{"compound": "SiC", "space_group": "Ama2", "system": "(100) surface, 5.7 Å film", "method": "DFT-r2SCAN", "remark": "doubtful: it includes the strain energy of another functional's geometry", "surface energy γ [J m⁻²]": -0.03, "measured": "SiC (hexagonal, P63mc): mean surface energy 3 J/m²"}
{"compound": "rocksalt ZnO (001) surface", "system": "d_slab = 8.5 Å", "method": "SevenNet-0 (machine-learned potential)", "surface energy γ [J m⁻²]": 0.56}
{"compound": "K2PtC2 (11-20) surface", "space_group": "P-3m1, #164", "system": "d_slab = 5.1 Å", "method": "TPSS", "remark": "doubtful: it includes the strain energy of another functional's geometry", "surface energy γ [J m⁻²]": 0.26}
{"compound": "MnSe", "space_group": "Fm-3m", "system": "(001) surface, 5.1 Å film", "method": "MACE-MPA-0 (machine-learned potential)", "surface energy γ [J m⁻²]": 0.20}
{"compound": "Na3Cl2Br (11-20) surface", "space_group": "P-6m2, #187", "system": "d_slab = 8.0 Å", "method": "LAK", "remark": "doubtful: it includes the strain energy of another functional's geometry", "surface energy γ [J m⁻²]": 0.31}
{"compound": "Ge3C (11-20) surface", "space_group": "P-6m2, #187", "system": "d_slab = 5.5 Å", "method": "PET-OMat-S (machine-learned potential)", "surface energy γ [J m⁻²]": 0.23}
{"compound": "thortveitite-type In2Si2O7 (110) surface", "system": "d_slab = 10.4 Å", "method": "MACE-MPA-0+D3(BJ) (machine-learned potential)", "surface energy γ [J m⁻²]": 1.03}
{"compound": "Si2CGe", "space_group": "Pmn21", "system": "(110) surface, 9.2 Å film", "method": "PET-OMat-S (machine-learned potential)", "surface energy γ [J m⁻²]": 1.37}
{"compound": "CrNbC2", "space_group": "P-6m2", "system": "(11-20) surface, 7.3 Å film", "method": "DFT-r2SCAN", "remark": "doubtful", "surface energy γ [J m⁻²]": 2.80}
{"compound": "tetrataenite (NiFe)", "system": "(110)-oriented surface, d_slab = 7.1 Å", "method": "PET-OMat-S (machine-learned potential)", "surface energy γ [J m⁻²]": 2.49}
{"compound": "rhombohedral YOF (0001) surface", "space_group": "R-3m, #166", "system": "d_slab = 6.3 Å", "method": "DFT (LDA)", "remark": "doubtful: it includes the strain energy of another functional's geometry", "surface energy γ [J m⁻²]": 1.27}
{"compound": "Hg3Zn2Se2Te3 (11-20) surface", "space_group": "R3m, #160", "system": "d_slab = 6.7 Å", "method": "DFT-PBE", "surface energy γ [J m⁻²]": 0.13}